Simulation summary

Within DFT-r2SCAN, an O atom (bonded to 2 In and 1 Zn at 1.87 to 2.06 Å) in amorphous oxide with a metal composition of In:Ga:Zn = 3:1:2 (melt-quench model no. 2, without defects) (remark: such values missed their lab check; a learned potential made the glass) is found to have an oxygen-17 quadrupolar coupling C_Q of 3.38 MHz and an EFG tensor asymmetry of 0.79.
A pair made of the hydrogen interstitial and the hydrogen interstitial (Hᵢ–Hᵢ) in HfZrO₄ (Pc) (polar orthorhombic phase, Hf and Zr in alternate (001) planes, charge -1, spin 1/2, about C1 symmetry, nucleus: Zr with 7 O at 2.06 to 2.33 Å and 1 H at 2.22 Å, 3.71 Å from the atom with the most spin) was studied in PBEsol on HSE06 geometries (remark: hardly checked against measurements for such a metal; this charge is never the stable one; the orbital term is left out, and may be large; the isotropic part lacks core polarization), where its b(⁹¹Zr) (axial hf coupling, A∥ = a + 2b) equals -6.38 MHz.
The aluminum self-interstitial (Alᵢ) in Al₃Sc (Pm3̄m) (lowest-energy non-dumbbell interstitial found, in an open site) was studied in r2SCAN + dilute-defect thermodynamics with r2SCAN vibrations (remark: not checked against measurements), where its log₁₀ of the thermal-equilibrium defect concentration per lattice site at 400 °C at exact stoichiometry equals -19.9, its lg c_d at thermal equilibrium, 400 °C, +0.2 at.% Al off stoichiometry, c_d per lattice site equals -17.5 and its lg c_d at thermal equilibrium, 400 °C, +0.2 at.% Sc off stoichiometry, c_d per lattice site equals -22.2.
chlorine incorporated in place of oxygen in an amorphous Ga-Zn-O network (Ga-to-Zn ratio of 5 to 1) (O site, first shell in the undefected cell: 2 Ga at 1.90, 1.92 Å + 2 Zn at 2.01, 2.12 Å) was studied in HSE06 (relaxed in HSE06) (remark: a learned potential made the glass; not checked against measurements; one site in one model), where its reaction energy E_r for occupying the vacant O site from ½Cl₂ (charge state going from 0 to +1, electron chemical potential at the CBM, negative if downhill) equals -0.47 eV and its reaction energy E_r for occupying the vacant O site from ½Cl₂ (charge state going from +2 to +1, electron chemical potential at the CBM, negative if downhill) equals -2.20 eV.
the Ru-decorated Σ9 (114)[11̄0] symmetric tilt grain boundary in bcc Mo (substitutional at Mo site, 2.37 solute atoms/nm²) was studied in DFT-r2SCAN, where its shortest Ru-Mo contact equals 2.49 Å, its Q_Bader of solute Ru equals -1.04 e and its normal expansion relative to the clean grain boundary equals -0.06 Å.
Within r2SCAN-D4/SMD//B3LYP-D4, the aqueous cleavage of the In-O bond of In(OH)2(H2O)-OIn(OH)2(H2O) (a cluster model of In2O3) by two HF (3 further explicit waters, etchant at 1 mol/L, its parts already together, a path on which the metal first binds the new group) (remark: this method missed its lab check; the change with temperature is unreliable; the metal has fewer neighbors than in many solids, so may react far more easily than its film; the metal may hold too few waters; ωB97M-V's barriers on metals are below measured ones; forms with a further bridge, which can be much lower, were left out) is found to have a base-10 logarithm of the per-bond Eyring rate in s⁻¹ at 80 °C and a pre-associated etchant concentration of 1 mol L⁻¹ of 7.3.
Within transition-state theory on optB88-vdW//r2SCAN+rVV10, the reaction Ru(tmm)(CO)3 → Ru(tmm)(CO)2* + CO (Ru(tmm)(CO)3 = tricarbonyl(trimethylenemethane)ruthenium) at a full inhibitor layer of 3-hexyne (bound by hexyne + H* → C6H11*; 2.7 per nm²) on a-TiO₂ slab with 4.1 surface OH per nm² (lateral cell area 1.46 nm², under 10 Pa of gas) (remark: not checked against measurements; one patch of a glass that a learned potential made; with estimated vibrations) is found to have an activation energy from the local Arrhenius slope for gaseous product desorption at 250 °C of 0.32 eV and a log10 k_des (k_des in s⁻¹) for the gaseous product at 250 °C of 11.3.
HF attack on the phosphosilicate glass (PSG) model cluster Si(OH)₃-OPO(OH)₂ in water with rupture of the Si–O bond (3 additional explicit water molecules, 1 M etchant, associative mechanism) was studied in DLPNO-CCSD(T)/CBS//B3LYP-D4 plus ωB97M-V/SMD solvation (remark: this method missed its lab check), where its complexation free energy at 25 °C (reactant complex minus separated reactants) equals -0.3 kJ mol⁻¹, its Gibbs free energy difference ΔG at 25 °C of transition state 1 (Si-F formation accompanied by H transfer) with respect to the sum of the isolated reactants equals 36.3 kJ mol⁻¹, its G_rel of the intermediate (adduct, 25 °C, separated reactants as reference) equals -8.8 kJ mol⁻¹, its Gibbs energy at 25 °C of the second transition state, where the silicon–oxygen bond breaks, referenced to infinitely separated reactants equals -2.6 kJ mol⁻¹ and its Gibbs free energy change from the separated reactants to the product complex at 25 °C equals -26.4 kJ mol⁻¹.
Within PBE0-D3(BJ)//ωB97X-D3(BJ), the gas-phase dissociative ionization e⁻ + Mo(CO)4(NMe3) → Mo(CO)3(NMe3)⁺ + CO + 2 e⁻ (remark: not checked against measurements) is found to have a reaction threshold energy from thermochemistry at 0 K of 8.56 eV.
three-step thermal ALD of IrSi (Ir(CH₂CHCH₂)(CO)₃/SiHCl₃/H₂) on the Si termination of IrSi(011) (axis convention b < a < c) (doses: 10 Pa for 2 s then 100 Pa for 10 s then 100 Pa for 10 s, with 5 s purges) was studied in a mean-field microkinetic model on RPBE//rev-vdW-DF2 (worse than guessing on published processes) (remark: this model missed its lab check; growth from the precursor alone may be false; the model has no sink for the precursor's carbon, so any that stays limits growth; no growth of IrSi, with solid C favoured; that may be false, as this functional puts deposition too far uphill; not yet steady), where its net Ir deposition per ALD cycle at 100 °C equals 0.00 atoms/nm² and its net Si deposition per ALD cycle at 100 °C equals 0.00 atoms/nm².
an interstitial N2 molecule in amorphous In-Ga-Zn oxide (In:Ga:Zn = 1:4:1) (at a site beside a void where it rests at charge 0 as an N2 molecule, with N bonded to no metal, and N bonded to no metal, Fermi level at the conduction band minimum, against N2 gas) was studied in DFT-HSE06 (remark: a learned potential made the glass; not checked against measurements; without dispersion; one site in one model), where its E_form, charge state 0 equals 1.57 eV.
Within r2SCAN+rVV10 with HSE06 band edges, the oxygen interstitial (Oᵢ) in ZB InP (using elemental reference phases for the atomic chemical potentials) (remark: a lower state may be missing; not checked against measurements) is found to have a defect formation energy with E_F halfway between the VBM and CBM of -1.28 eV and a most stable charge state with the Fermi level at midgap of 0.00 e.
Within r2SCAN+rVV10, a Cl atom (bonded to Al of the surface; accepting an H bond from F) of reacted HCl (split into Cl (on Al) and H (on F)) on AlN(0001), with three F for every four top Al atoms (coverage 1.00 per nm²) (remark: the slab has an unscreened polarization field; other products may be lower) is found to have a bond length between adsorbate Cl and surface Al of 2.21 Å, an accepted H-bond length (H···acceptor, F donor) of 1.67 Å and a height above the topmost non-hydrogen atom of the adsorbate-free surface of 0.5 Å.
Within r2SCAN-D4//ωB97X-D3(BJ), the gas-phase dissociative ionization e⁻ + ZnH(NMe2) → Zn(NMe2) + H⁺ + 2 e⁻ (remark: not checked against measurements) is found to have a reaction threshold energy from thermochemistry at 0 K of 17.01 eV.
Within DFT-HSE06, interstitial N in 2H-WS2 (P63/mmc) (remark: a lower state may be missing; this method missed its lab check on levels) is found to have a 0–0 transition energy for electron capture starting from charge state 0 of 0.92 eV, a reorganization energy for electron capture by the q = 0 defect of 0.14 eV, an avg. phonon energy (e⁻ capture at q = 0) of 46 meV, a lower bound on the Huang–Rhys factor S for electron capture in charge state 0 of 3.0, a classical barrier for nonradiative electron capture in the 0 charge state of 1.09 eV and an emission peak energy for radiative electron capture in charge state 0 of 0.78 eV.
A pair made of zinc on a lattice site and germanium on a lattice site (Zn_{Si}–Ge_{Si}) in Si-I (charge 0, spin 1, about Cs symmetry, nucleus: Si with 4 Si at 2.36 to 2.37 Å, 6.68 Å from the atom with the most spin, mean of 2 alike) was studied in r2SCAN on HSE06 geometries (remark: the ground state is unsure), where its N↑ − N↓ in the atom's Voronoi cell equals 0.030 electrons.
Within r2SCAN + Boltzmann transport with a constant mean free path, Zr₃Pd₄ (R3̄) (crystal structure from r2SCAN) (remark: this method missed its lab check) is found to have an apparent carrier concentration from the magnitude of the mean Hall coefficient at 295 K of 1.49 ×10²² cm⁻³ and a Hall mobility per nanometre of carrier mean free path (T = 295 K) of 1.97 cm²/Vs.
a self-trapped hole center in the peroxide configuration (q = +2) in amorphous In-Ga-Zn oxide (4:1:1 cation ratio) (average taken over sites lying at the VB edge E_V) was studied in DFT-r2SCAN (remark: a learned potential made the glass; not checked against measurements, and a related check on crystals missed), where its (2+/0) thermodynamic transition level below the conduction band edge equals 1.11 eV and its (2+/0) thermodynamic transition level above the valence band edge equals 0.06 eV.
the second saddle point on the pathway for aqueous-phase Si–N cleavage by HF in a Si(OH)₃–NHSiF₃ cluster representing silicon nitride (3 further explicit waters, etchant at 1 mol/L, associative path; at this point: H transfer) was studied in B3LYP-D4/C-PCM, where its silicon–nitrogen separation along the bond to the leaving group equals 1.924 Å and its magnitude of the imaginary vibrational frequency equals 609 cm⁻¹.
Within transition-state theory on optB88-vdW//r2SCAN+rVV10, the reaction BuSH → SBu* + H* (by S-H scission, on the surface's metal atoms; BuSH = butanethiol) on Cu(100), with half a layer of Cl in fourfold hollows (c(2×2)) (lateral cell area 1.01 nm², under 10 Pa of gas) (remark: r2SCAN+rVV10 missed its lab check on sticking probabilities; other bonds change too; with estimated vibrations) is found to have a log10 of the rate constant from the adsorbed state in s⁻¹ at 250 °C of -3.7.
Within DFT-r2SCAN, the hop of a single Mn impurity into an adjacent Ag vacancy in Ag (Fm3̄m) (jump vector (0, 0.5, 0.5) in fractional coordinates, jump length 2.9 Å) (remark: not checked against measurements) is found to have an energy barrier E_b of 0.52 eV.
the O₂ interstitial in amorphous In-Zn oxide with a cation ratio of In:Zn = 1:5 (E_F = E_C, O₂ gas reference) was studied in DD-PBE0 (remark: a learned potential made the glass; not checked against measurements, and a related check on crystals missed; without dispersion; the sites that gave a value needn't be typical), where its σ(E_f) across void-adjacent sites for q = 0 equals 0.39 eV.
Within rev-vdW-DF2, O at a subsurface interstitial site of Si-terminated Mo₃Si(110) (most stable subsurface site within 2.15 Å of the surface, 1.5 O per nm²) (remark: this method missed its lab check on pure metals) is found to have an E_abs(O) relative to gas-phase H₂O minus H₂ (negative = energetically favorable) of 2.10 eV and an energy relative to the adsorbed state O* of 2.79 eV.
An O atom (bonded to 3 In and 1 Ga; 3.01 Å from the defect) at an O vacancy holding two H (charge 0; as two H on metals; the missing O was bonded to 1 In and 2 Ga; nearest metals Ga at 1.9 Å, Ga at 2.0 Å, In at 2.2 Å, In at 3.5 Å and Ga at 3.7 Å) in amorphous InGaO_x (In/Ga = 1/1) was studied in LAK on r2SCAN geometries (remark: such values missed their lab check; a learned potential made the glass; the sign means little, as η is near 1), where its oxygen-17 quadrupolar coupling C_Q equals -1.63 MHz.
Niobium on a lattice site (Nb_{Ir}) in Ir (Fm3̄m) was studied in r2SCAN + defect scattering theory (remark: spin-orbit coupling would change it), where its dρ_0/dc (c → 0) equals 2.53 μΩ cm per at.%.
an isolated pair of neutral Zr and In atoms (lowest electronic state found, relative to the separate atoms) was studied in scalar-relativistic LDA (remark: not checked against measurements), where its interaction potential at an internuclear distance of 0.7 Å equals 966.5 eV, its interaction potential at an internuclear distance of 0.8 Å equals 572.9 eV, its interaction potential at an internuclear distance of 0.9 Å equals 349.0 eV, its interaction potential at an internuclear distance of 1 Å equals 221.0 eV, its interaction potential at an internuclear distance of 1.1 Å equals 144.4 eV and its interaction potential at an internuclear distance of 1.2 Å equals 96.17 eV.
the gas-phase dissociative ionization e⁻ + Ru(Me-amd)(CO)2 → Ru(Me-amd)(CO) + CO⁺ + 2 e⁻ (Me-amd: N,N'-dimethylacetamidinato) was studied in PBE0-D3(BJ)//ωB97X-D3(BJ) (remark: not checked against measurements), where its reaction threshold energy from thermochemistry at 0 K equals 16.43 eV.
Within ωB97M-V//r2SCAN+rVV10, the reaction N-H* + SiMe3(NEt2) → N-SiMe3* + HNEt2 (first ligand exchange) on beta-Si₃N₄ (0001) surface, 6.0 NH₂/nm² + 6.0 NH/nm² (in-plane supercell area 1.50 nm²) (remark: not checked against measurements; includes a rearrangement after desorption; the by-product is still bonded) is found to have a desorption energy E_des (gaseous product) of -1.42 eV.
one Nb atom on free-standing graphene with a Stone-Wales defect (as adsorbed) was studied in r2SCAN+rVV10, where its Bader charge of Nb equals 1.60 e, its Hirshfeld spin moment of Nb equals 0.43 μB, its total spin magnetic moment equals 1 μB and its closest Nb–C distance equals 2.01 Å.
Within PBE0-D3(BJ)//ωB97X-D3(BJ), the gas-phase ligand exchange Ta((CH3)3CN)(N(CH3)2)3 + Si2H6 → TaH((CH3)3CN)(N(CH3)2)2 + CH3N(CH3)SiH2SiH3 (remark: not checked against measurements) is found to have a ΔH of reaction at 298 K of 51.6 kJ mol⁻¹.
oxygen vacancy near the Si₄O₅N₂/Si(001) interface (0.3 Å into the amorphous Si4O5N2 from interface 1, total charge 0, reaction: Si-Si + H2O → Si-OH + H-Si) was studied in HISS (remark: one path at one site in one model; an end point may not be fully relaxed; the path dips below its start; not checked against measurements), where its relative energy of the initial state (zero: separated neutral site and H₂O gas molecule) equals 1.24 eV.
Within LC-ωPBE-D3(BJ)/SMD//B3LYP-D4, the Al-O bond-breaking reaction in wet etching of Al silicate (cluster model [Al(OH)₃-OSi(OH)₃]⁻) by aqueous HF (pathway with the entering group first bound to the metal, at 1 M etchant with 3 more explicit waters) (remark: this method missed its lab check; includes the metal's uptake of water; the metal may hold too few waters; forms with a further bridge, which can be much lower, were left out) is found to have a complexation free energy at 25 °C (reactant complex minus separated reactants) of -4.7 kJ mol⁻¹, a Gibbs free energy change at 25 °C from the separated reactants to transition state 1 (Al-F bond-forming step) of 30.3 kJ mol⁻¹, a Gibbs free energy of the first intermediate (bond intact, new non-water ligand on the metal) relative to the separated reactants at 25 °C of -37.2 kJ mol⁻¹, a relative Gibbs energy of TS2 (2 H transfers, 25 °C, separated reactants = 0) of 27.0 kJ mol⁻¹, a ΔG(separated reactants → Int2) at 25 °C, with the bond still intact and a new ligand other than water on the metal of 6.1 kJ mol⁻¹ and a Gibbs free energy change from the separated reactants to the product complex at 25 °C of -14.5 kJ mol⁻¹.